## W impurity at the Σ7 (321)[1̄11] symmetric tilt grain boundary of face-centered cubic Cu, substituting on the most compressed Cu site, one solute atom per 0.96 nm²
r2SCAN results
remark: this method missed its lab check
segregation energy relative to a substitutional site in bulk Cu (negative = favorable segregation): 0.37 eV

## Ir solute at the CSL-matched Cu(111)‖Ru(0001) interface, one solute atom per 0.72 nm², matched at 13:12 surface cells, rotated by 16.1°, Ru strained by -2.7% and -2.7%
RPBE results
remark: not checked against measurements; an idealized interface, with no sites tried inside the Ru
lowest segregation energy, referenced to a substitutional site in bulk Cu (negative values favour segregation): -0.20 eV

## Mo at the coincidence interface of Cu(111) with bcc Ta(110), substituting on the most compressed Cu site, one solute atom per 0.78 nm², matched at 14:10 surface cells, rotated by 10.2°, Ta strained by 3.1% and -2.7%
r2SCAN results
remark: not checked against measurements; an idealized interface, with no sites tried inside the Ta
segregation energy relative to a substitutional site in bulk Cu (negative = favorable segregation): -0.15 eV

## Cl segregant at the O-terminated Cu(111)/α-Al₂O₃(0001) coincidence interface, one solute atom per 0.72 nm², matched at 13:4 surface cells, rotated by 13.9°, Al2O3 strained by -4.2% and -4.2%
r2SCAN results
remark: not checked against measurements; an idealized interface, with no sites tried inside the Al2O3; the host has moments that may be an artifact
lowest segregation energy, referenced to a substitutional site in bulk Cu (negative values favour segregation): -0.73 eV

## phosphorus at the coincidence-lattice interface between Cu(111) and the N-terminated (0001̄) face of wurtzite-structure AlN, one solute atom per 0.72 nm², matched at 13:9 surface cells, rotated by 13.9°, AlN strained by -2.2% and -2.2%
RPBE results
remark: not checked against measurements; an idealized interface, with no sites tried inside the AlN; the cell's two interfaces act on each other across the thin layer
lowest segregation energy, referenced to a substitutional site in bulk Cu (negative values favour segregation): -0.42 eV

## In at the Cu(111)/bilayer graphene coincidence interface, substituting on the most compressed Cu site, one solute atom per 0.66 nm², matched at 12:13 surface cells, rotated by 16.1°, graphene strained by -1.5% and -1.5%
r2SCAN+rVV10 results
remark: not checked against measurements; an idealized interface, with no sites tried inside the graphene
segregation energy relative to a substitutional site in bulk Cu (negative = favorable segregation): 0.12 eV

## interfacial Na in the Cu(111)/Si₃N₄(0001) coincidence interface (beta polymorph of Si₃N₄), substituting on the most compressed Cu site, one solute atom per 0.50 nm², matched at 9:1 surface cells, rotated by 0°, Si3N4 strained by -0.3% and -0.3%
r2SCAN results
remark: not checked against measurements; an idealized interface, with no sites tried inside the Si3N4
segregation energy relative to a substitutional site in bulk Cu (negative = favorable segregation): 0.16 eV

## Ti at the coincidence interface of Cu(111) with two sheets of 2H-MoS2, substituting on the most compressed Cu site, one solute atom per 1.04 nm², matched at 19:12 surface cells, rotated by 6.6°, MoS2 strained by -0.2% and -0.2%
r2SCAN+rVV10 results
remark: not checked against measurements; an idealized interface, with no sites tried inside the MoS2
segregation energy relative to a substitutional site in bulk Cu (negative = favorable segregation): 0.00 eV

## Re at the coincidence interface of Cu(111) with Ti-terminated TiN(111), substituting on the most open Cu site, one solute atom per 0.66 nm², matched at 4:3 surface cells, rotated by 30°, TiN strained by -2.4% and -2.4%
r2SCAN results
remark: not checked against measurements; an idealized interface, with no sites tried inside the TiN
segregation energy relative to a substitutional site in bulk Cu (negative = favorable segregation): -1.17 eV

## Al solute at the CSL-matched Cu(111)‖W(110) interface, substituting on the most compressed Cu site, one solute atom per 1.11 nm², matched at 10:8 surface cells, rotated by 5.3°, W strained by -0.3% and -2.3%
r2SCAN results
remark: not checked against measurements; an idealized interface, with no sites tried inside the W
segregation energy relative to a substitutional site in bulk Cu (negative = favorable segregation): 0.00 eV

## Cr at the Cu(111)/TaN(0001) coincidence interface with Ta-terminated WC-type TaN, one solute atom per 0.66 nm², matched at 4:3 surface cells, rotated by 30°, TaN strained by -0.6% and -0.6%
r2SCAN results
remark: not checked against measurements; an idealized interface, with no sites tried inside the TaN
lowest segregation energy, referenced to a substitutional site in bulk Cu (negative values favour segregation): -0.13 eV

## F at the coincidence-site interface formed by Cu(111) and 3C-SiC(1̄1̄1̄) with C termination, one solute atom per 0.72 nm², matched at 13:9 surface cells, rotated by 13.9°, SiC strained by -1.4% and -1.4%
PBEsol results
remark: not checked against measurements; an idealized interface, with no sites tried inside the SiC
lowest segregation energy, referenced to a substitutional site in bulk Cu (negative values favour segregation): -0.52 eV